Computed values

According to PBEsol on r²SCAN+rVV10 geometries, a freestanding Hf<sub>0.5</sub>Zr<sub>0.5</sub>O<sub>2</sub> membrane with (112) faces and 8 cation layers, derived from the tetragonal P42/nmc polymorph (indexed on a 3.6 × 3.6 × 5.2 Å cell, Hf and Zr in alternate planes, with 1 × (O replaced by 2 F) on each face per 37 Å² cell) (remark: not checked against measurements; it may have no barrier to the lower form; rough, as the bare film leaves this phase; only metastable) has an E(products) − E(reactants) per O replaced by 2 F when the clean slab reacts with HF and liberates H<sub>2</sub>O of -2.552 eV.
According to LDA on r²SCAN+rVV10 geometries, a suspended 5-cation-layer-thick membrane cut parallel to the (011) plane of polar orthorhombic HfO<sub>2</sub> (Pmn2_1) (indexed on a 3.4 × 5.1 × 3.8 Å cell, with 2 × (O replaced by 2 F) on each face per 43 Å² cell, faces named by its polarization as cut) (remark: not checked against measurements; the film left that phase as it relaxed, and what it became depends on the search; rough, as the bare film leaves this phase) has an E(products) − E(reactants) per O replaced by 2 F when the clean slab reacts with HF and liberates H<sub>2</sub>O of -1.982 eV.
According to one-shot HSE06 on r²SCAN+rVV10 orbitals and geometries, a free-standing ZrO<sub>2</sub> slab (parent phase: polar orthorhombic Pca21, orientation: (101), cation layers: 8) (polar axis c, with 3 × (O replaced by NH) on each face per 37 Å² cell) (remark: not checked against measurements; includes the effect of the field from its faces' net charge; the bare film is only metastable; it may have no barrier to the lower form; only metastable) has a ΔE<sub>rxn</sub> of the bare slab with NH<sub>3</sub>, evolving H<sub>2</sub>O, per O exchanged for NH (negative if exothermic) of 0.873 eV.